Compound  Case  Method  dNN(B–Te) at q = +3 [angstrom]  Displacement of B from the lattice site in charge state +3 [angstrom]  dNN(B–Te) at q = -1 [angstrom]  Displacement of B from the lattice site in charge state -1 [angstrom]
rhombohedral Bi2Te3  B incorporated on the Te sublattice, occupying the 6c position, with site-to-neighbor distances to 3 Bi and 2 Te averaging 3.36 Å  hybrid DFT (HSE06)  2.27  2.75  2.28  2.69